Ag₂BeSe₄Si (space group I4̄, No. 82) was studied in DD-RSH-CAM, where its median optical excitation energy equals 6.510 eV.
Within SCAN+rVV10, As₄Mg (space group P2₁/c, No. 14) is found to have a median optical excitation energy of 3.819 eV.
Within HSE06, CuO₂Rb₅Te (space group P4/mmm, No. 123) is found to have a median optical excitation energy of 7.071 eV.
Bi4SiGeO10 (space group Cm) was studied in evGW@r²SCAN, where its median optical excitation energy equals 8.624 eV.
Ti2Pt2AlSb (space group I-42d) was studied in PBEsol, where its median optical excitation energy equals 2.434 eV.
K incorporated on the Ag sublattice in AgBS₂ (space group R3c, No. 161) (site fraction 1/6) was studied in PBEsol, where its median optical excitation energy equals 5.540 eV.
Sn (space group P4₃2₁2, No. 96) was studied in r²SCAN, where its median optical excitation energy equals 1.765 eV.
Within r²SCAN+rVV10, MgTe (space group Fm3̄m, No. 225) is found to have a median optical excitation energy of 4.894 eV.